First-principles data

AM05 gives orthorhombic PdCoRuSi6 (Imm2) an average DOS within approximately ±0.2 eV of the Fermi level of 0.206 states/eV per atom. SevenNet-0 (machine-learned potential) predicts that monoclinic SnPdCuAg (Pm) has a G_VRH of 17.34 GPa, a Hill-averaged Young's modulus of 49.30 GPa, a Hill-averaged Poisson ratio of 0.421, a longitudinal wave speed cL in a polycrystal of 3.603 km/s, a shear sound speed (polycrystalline) of 1.328 km/s and a Debye temperature ΘD from the average sound velocity of 175.5 K. r2SCAN meta-GGA predicts that tetragonal InSc2YN4 (I-4m2) has a directionally averaged hole effective mass (harmonic mean) of 0.428 mₑ. DFT (PBEsol) predicts that hexagonal SrZrSe3 (strontium zirconium selenide) (P63/mmc) (at 2 GPa) has a cell volume per atom of 25.3 A^3/atom.